Calculated properties

| Crystal | Symmetry | Functional | ab-plane effective electron mass [m0] | c-axis electron effective mass [m0] |
|---|---|---|---|---|
| Zr$_2$Cs$_3$I$_9$ | P6$_3$/mmc | r2SCAN+rVV10 | 1.7 | 4.3 |